Calculated properties

r2SCAN gives GeSiC₂ [P4̄m2] (biaxial ε_∥ = +1.2%, (001) plane) a volume per atom of 11 Å^3/atom.
PBEsol gives La2Ru2GeSi [P4mm] a density of electronic states g(E) within roughly 0.2 eV on either side of the Fermi level of 0.743 states/eV per atom, a Voigt–Reuss–Hill shear modulus of 40.03 GPa, an aggregate Young's modulus Y (VRH) of 102.8 GPa, a C11 of 181.1 GPa, a C12 of 77.10 GPa and a C13 of 40.88 GPa.
N12 gives TiPd₂ [I4/mmm] a density of electronic states g(E) within roughly 0.2 eV on either side of the Fermi level of 0.708 states/eV per atom and a mean Fermi speed of 3.095 10⁵ m/s.
TASK predicts that Sn₂TiS₂Se₄ [P3̄m1] (biaxial ε_∥ = +1.5%, (0001) plane) has a calculated minimum direct band gap of 0.623 eV.
PET-MAD-S 1.6 (machine-learned potential) predicts that Ta₄W₂Mo₃ [P3̄m1] has a bulk elastic modulus of 178 GPa.
OFR2 gives YZn₂ [Imma] a density of electronic states g(E) within roughly 0.4 eV on either side of the Fermi level of 0.631 states/eV per atom.
r2SCAN predicts that MgMo4AlC2 [P-6m2] has a volume per atom of 14 Å^3/atom.
r2SCAN+D4 gives CsAg₂TlCl₄ [P2/m] (remark: doubtful) a hole eff. mass (directional harmonic avg.) of 1.421 m_e.
r2SCAN+rVV10 predicts that platinum [Fm3̄m] (ε = +3% along [111], all other strain components zero) has a density of electronic states g(E) within roughly 0.2 eV on either side of the Fermi level of 1.777 states/eV per atom, a mean Fermi speed of 4.204 10⁵ m/s, an intraband plasma frequency ω_p (isotropic average) of 8.761 eV, a free-carrier plasma energy in the ab plane of 8.986 eV, an intraband plasma energy for polarisation parallel to the c axis of 8.293 eV and an orientationally averaged ρλ figure of merit of 3.701 10⁻¹⁶ Ω m². In experiments on unstrained Pt (Fm-3m), the plasma energy is 5.1 eV and the plasma energy is 6.6 eV (300 K, infrared Drude fit).
PBEsol+DMFT gives MnFeB₂ [Amm2] a maximum dynamically screened moment of a d shell in the paramagnetic state of 1.466 Bohr magnetons, a max. d-shell μ_inst of 2.344 Bohr magnetons and an effective mass enhancement of 3.046.
PBEsol gives HfIrCu [Cmcm] (+0.8% biaxial strain in the (010) plane) a density of electronic states g(E) within roughly 0.2 eV on either side of the Fermi level of 0.585 states/eV per atom, an E_strained − E_unstrained of 1.801 meV per atom and an avg. in-plane stress (+ = tension) of 2.252 GPa.
r2SCAN predicts that NiPdAg₄ [Pmmm] (with the lattice vectors of PtPdAg₄) has a frequency of the lowest Γ-point optical mode (negative values denote imaginary frequencies) of 42.67 1/cm.
r2SCAN+D4 gives indium gallium zinc oxide [R3m] a volume per atom of 12 Å^3/atom.
WC predicts that RhIn2 [P4/mmm] (remark: doubtful) has a density of electronic states g(E) within roughly 0.2 eV on either side of the Fermi level of 0.501 states/eV per atom.
LDA predicts that Ga₄Sn₂TeS [I4̄] has a Voigt–Reuss–Hill shear modulus of 27.70 GPa, an aggregate Young's modulus Y (VRH) of 70.48 GPa, a highest Gamma-point phonon wavenumber of the calculated cell of 255.3 1/cm, a polycrystalline Poisson's ratio ν (Hill average) of 0.272, a polycrystalline longitudinal sound velocity of 4.060 km s⁻¹ and a polycrystalline transverse sound velocity of 2.271 km s⁻¹.
r2SCAN+SOC predicts that LuSc₂S₄ [C2/m] (remark: doubtful: it includes the strain energy of another functional's geometry) has an E_mix (ref. Sc₃S₄ and Lu₃S₄, both C2/m) of -1.976 meV per atom.
PET-MAD-S 1.6 (machine-learned potential) gives SrAu₄P₂ [R3̄m] (remark: without LO-TO splitting) a highest optical phonon frequency at Γ of 205 1/cm.
N12 gives Sr₂SnS₃Se [Ama2] a volume per atom of 28 Å^3/atom.
r2SCAN gives Ba2TeS [P4/mmm] a ρ_calc of 4.630 g/cc, a mean nearest-neighbour (NN) spacing of 3.389 Å, an average distance from Te to its 6 nearest neighbors of 3.390 Å and an average distance from S to its 6 nearest neighbors of 3.390 Å.
PET-OMat-S (machine-learned potential) gives Ta₃Si [Pm3̄m] a volume per atom of 17 Å^3/atom.
r2SCAN predicts that MgHg3S4 [P-43m] has a unit cell dimension a of 5.863 Å, a ρ_calc of 6.215 g/cc and a mean nearest-neighbour (NN) spacing of 2.497 Å.
MACE-MPA-0 (machine-learned potential) predicts that AgTlSSe [I212121] has a bulk elastic modulus of 39 GPa.
PET-OMAD-S (machine-learned potential) gives HfSnO₄ [P4̄2₁m] a volume per atom of 12 Å^3/atom.
HSE06+D3 gives I₂Br [C2] (+2% uniaxial deformation along [010]) (remark: doubtful: it relaxed to a cell whose proportions differ from the given one's by over 8%) a volume per atom of 46 Å^3/atom.
PBEsol gives CaNiSiGe₂ [I4mm] a formation enthalpy of -0.5 eV per atom.
optB86b-vdW predicts that Ta₂AlCo₅ [C222] (+2.4% uniaxial deformation along [100]) has a net spin moment of 0.2 μB per atom.
r2SCAN+D3(BJ) gives CdSbO₂F [P2₁/m] (biaxial ε_∥ = -0.5%, (100) plane) (remark: without LO-TO splitting) a highest optical phonon frequency at Γ of 678 1/cm.
SG4 predicts that hafnium(IV) selenide [Fddd] has a volume per atom of 25 Å^3/atom.
LDA gives calcium silicofluoride [Fm3̄m] a polycrystalline Poisson's ratio ν (Hill average) of 0.328, a polycrystalline longitudinal sound velocity of 6.765 km s⁻¹, a polycrystalline transverse sound velocity of 3.422 km s⁻¹ and a Debye temperature derived from elastic moduli of 467.8 K.
r2SCAN predicts that Ba2HFI2 [P-4m2] (remark: without LO-TO splitting) has a highest optical phonon frequency at Γ of 777 1/cm.
r2SCAN gives LaAg₅ [F4̄3m] (remark: doubtful) an intraband plasma frequency ω_p (isotropic average) of 2.717 eV.
PBEsol predicts that PbSi₄O₉ [C2] (remark: doubtful) has an average electron effective mass of 1.42 m_e.